Simulation summary

With HISS, we obtain for a Si dangling bond (backed by three N) near the interface of Si3N4 on the polar faces of GaN (1.0 Å into the amorphous Si3N4 from interface 2, the N face, (000-1), of GaN against Si3N4, total charge 0, reaction: Si• + HF → Si-F + H) (remark: one path at one site in one model; the released atom ends up bonded, not free; the top is that of the reactants' approach, before the bond breaks; not checked against measurements) an apparent reaction barrier measured from the isolated neutral dangling bond and gaseous HF of 0.09 eV.